{"formula": "Ta6O", "sg": "No. 12", "xc": "DFT (PBEsol)", "remark": "without LO-TO splitting", "highest-frequency Γ mode without LO–TO splitting [cm-1]": 653}
{"formula": "Sr4InGa5Si2", "sg": "No. 44", "xc": "PET-OMat-S (machine-learned potential)", "remark": "without LO-TO splitting", "highest-frequency Γ mode without LO–TO splitting [cm-1]": 275}
{"formula": "Sr2PdCu", "sg": "No. 160", "case": "-1% biaxial strain in the (11-20) plane", "xc": "DFT (r2SCAN)", "remark": "without LO-TO splitting", "highest-frequency Γ mode without LO–TO splitting [cm-1]": 195}
{"formula": "Ti2RuSi2", "sg": "No. 71", "case": "+0.8% biaxial strain in the (001) plane", "xc": "DFT (PBEsol)", "remark": "without LO-TO splitting", "highest-frequency Γ mode without LO–TO splitting [cm-1]": 493}